First-principles data

## the reaction CH3C(CH)NCCHN* → CH3C(CH)NC* + HCN* on Co/Si-terminated CoSi(100)
r2SCAN+rVV10//rev-vdW-DF2 results
remark: not checked against measurements; the slab's lower magnetic state isn't used
reaction energy relative to isolated adsorbed species, without coadsorbate interactions: 0.21 eV